We ran PBEsol on the band of the antisymmetric C-H stretch of CH3 bonded to N (one mode per cell) at the reacting site after the step N-Hf(NH2)(NEtMe)2* + NH3 → N-Hf(NH2)2(NEtMe)* + HNEtMe (earlier: Hf(NEtMe)4 binds at N-H and loses NEtMe as HNEtMe, then NH3 replaces the grafted group's NEtMe with NH2, releasing HNEtMe) on NH2/NH-terminated β-Si3N4(0001) (6.0 NH2 nm⁻², 6.0 NH nm⁻²) (A_cell = 1.5 nm²) (remark: such values missed their lab check in r2SCAN+rVV10; the product may have lower forms) and found that its harmonic normal-mode frequency is 3002 1/cm.